{"compound": "SrRhO6I", "space_group": "P312", "system": "(11-20) facet, 10.4 Å thick film", "method": "HSE06", "ionisation energy [eV]": 6.8}
{"compound": "K2NiF4-type Ca2SiO4", "space_group": "I4/mmm", "system": "(001) surface, 11.6 Å film", "method": "HSE06", "ionisation energy [eV]": 4.9}